Computed values

LAK on r2SCAN geometries run on non-crystalline Ga2O3, O atom (bonded to 3 Ga; 2.65 Å from the defect) at an O vacancy holding two H (charge 0; as two H on metals; the missing O was bonded to 3 Ga; nearest metals Ga at 1.9 Å, Ga at 2.2 Å, Ga at 2.6 Å, Ga at 2.7 Å and Ga at 2.9 Å) (remark: such values missed their lab check; a learned potential made the glass) finished: ¹⁷O QCC (C_Q) = 4.20 MHz
DFT-PBEsol run on Mg at the Ru(0001)/TiN(111) coincidence interface with N-terminated TiN, 1 solute per 1.01 nm², 16:13 surface unit cell match, twist angle 13.9°, TiN strain 0.3% and 0.3% (remark: the same calculation in r2SCAN missed its lab check; an idealized interface, with no sites tried inside the TiN) finished: change in Griffith work of interfacial separation per solute atom (Rice-Wang, negative if embrittling), solute on the TiN fracture surface = -1.49 eV
DFT-PBEsol run on Mn substituting for Si at the (101) twin boundary in C54 TiSi2, 2.49 solute atoms per nm², with a the shortest axis and c the longest finished: magnetic moment of the Mn impurity = 2.57 μB
DD-RSH-CAM run on luzonite Ga3AlAs4 (P-43m), Rh on Al's site, an ordered alloy (remark: a lower state may be missing; a charge may not be stable) finished: zero-phonon line (ZPL) for electron capture at q = +1 = 1.34 eV
DFT-PBEsol run on As substituting for Si at the Σ3 (112)[1-10] symmetric tilt grain boundary in diamond-cubic Si, q = 0, boundary area per solute 1.45 nm² (remark: not checked against measurements; a carrier is delocalized, so it depends on the cell's size) finished: min E_seg vs. substitutional solute in bulk Si (E_seg < 0: segregation favored) = -0.12 eV
CCSD(T)//ωB97X-D3(BJ) run on gaseous ZnMe(iBu), name: isobutyl(methyl)zinc (remark: not checked against measurements) finished: adiabatic ionization potential = 8.40 eV
DFT-r2SCAN run on ZrSiO4 (I41/amd), Y on Zr's site next to a vacancy of O, in its lowest form at each charge (remark: not checked against measurements) finished: ΔV_rel (q = +1, E_F = E_V) = 7.6 Å^3, Ω_rel for q = +1 with E_F at the conduction-band minimum = 12.0 Å^3, biaxial strain coefficient of the formation energy ((001) plane, tensile strain positive) in charge state +1, Fermi energy at the valence-band maximum = -110 meV/%, strain derivative of the defect formation energy for uniaxial stress along [100] (tensile strain positive), charge state +1, E_F at the VBM, minimum over defect orientations = -103 meV/%, max. dE_f/dε over orientations (uniaxial stress ∥ [100], tensile ε > 0, q = +1, E_F = E_VBM) = -2 meV/%
RPBE run on single W adatom on Ti-substituted Mo(110) (Ti in 1/4 of the top layer) (remark: not checked against measurements; the added element's arrangement is assumed) finished: adatom migration barrier for hopping in the most favourable direction = 1.308 eV
RPBE on r2SCAN+rVV10 geometries run on short-circuited TaN(111)/Pca2_1-Hf0.5Zr0.5O2(001)/TaN(111) heterostructure with each electrode terminated by its Ta plane, 8 cation planes thick, ordered alloy, rock-salt TaN strained to fit the film, abrupt single-domain model, polarization counted from cubic fluorite, with 1/2 O added and 1/2 H added for each outermost cation at its top interface (remark: not checked against measurements; an electrode reconstructed) finished: ΔE (P_up state minus P_down state) = 0.05 J m⁻²
RPBE//rev-vdW-DF2 run on H2 on CH2CHCH2-precovered Ru(0001) (2.9 CH2CHCH2/nm²), slab area 1.02 × 10⁻¹⁴ cm² per cell (remark: the same calculation in rev-vdW-DF2 missed its lab check on clean surfaces; it may split as it lands) finished: ΔΔE_ads vs. clean surface (positive = weaker binding) = 0.17 eV
PBEsol on r2SCAN geometries run on an extra Sc atom in organosilicate glass (SiCOH) with one methyl group to three Si, charge 0, mean over cells' lowest sites (remark: not checked against measurements; the glass is a bond-switching model) finished: E_sol (ref. bulk Sc) = 1.06 eV, insertion energy relative to an isolated Sc atom = -3.47 eV
DFT-HSE06 run on α-aluminum oxide, complex formed by yttrium at the aluminum position and a vacant oxygen site, charge -1, spin 1/2, about C1 symmetry, nucleus: O with 4 Al at 1.84 to 2.07 Å, 3.19 Å from the atom with the most spin finished: smallest-magnitude principal value of the ¹⁷O hyperfine tensor = -45.3 MHz, ¹⁷O HFC principal value A_ii (second largest in magnitude) = -45.4 MHz, ¹⁷O principal hyperfine coupling constant (largest in magnitude) = -63.4 MHz, core contribution to the ¹⁷O Fermi contact term = 4.08 MHz
PBEsol on HSE06 geometries run on cubic diamond (carbon), complex formed by substitutional aluminum and substitutional tin, charge 0, spin 1/2, about Cs symmetry, nucleus: Al with 9 C at 1.76 to 2.25 Å and 1 Sn at 2.32 Å, part of the defect, 1.76 Å from the atom with the most spin finished: ²⁷Al quadrupolar coupling constant = -12.7 MHz, atomic spin population (Voronoi partitioning) = 0.025 electrons
PBEsol ΔSCF on r2SCAN+rVV10 geometries run on clean AlN(10-10), O atom (in C5H2F5O2; bonded to C, and to Al of the surface; accepting an H bond from O) of reacted hexafluoroacetylacetone (enol) (split into C5H2F5O2 (on Al and N) and F (on Al)), surface coverage 1.08 nm⁻² (remark: not checked against measurements; other products may be lower) finished: O 1s CLBE shift referenced to the O bonded to C in the free Hhfac molecule = -1.98 eV
r2SCAN+rVV10 run on clean GaAs(110) surface, etch step *AsH + HCl(g) → Cl (on 1 Ga) + *AsH-H (HCl splitting its H-Cl bond; once the site has reacted with 1 HCl), simulation box with 1.35 nm² in-plane area (remark: charges from the smooth valence density) finished: transition-state Bader charge q of the reacting gallium atom = 0.85 e, transition-state Bader charge q of the reacting arsenic atom = -0.23 e, transition-state Bader charge q of the reacting chlorine atom = -0.49 e, transition-state Bader charge q of the reacting hydrogen atom = 0.15 e
DFT-r2SCAN run on a-InZnO (In:Zn = 1:3), O atom (bonded to 1 In and 3 Zn; 3.56 Å from the defect) at interstitial H (charge -1; as a hydroxyl; nearest metals Zn at 2.5 Å, Zn at 2.6 Å, Zn at 2.7 Å, Zn at 2.7 Å and In at 2.9 Å) (remark: such values missed their lab check; a learned potential made the glass; it may ionize in a larger cell; metals trap two of the electrons, and in HSE06 such forms are almost never as stable as charge +1; includes a lasting rearrangement of the glass) finished: ¹⁷O QCC (C_Q) = 2.51 MHz, electric field gradient asymmetry parameter = 0.43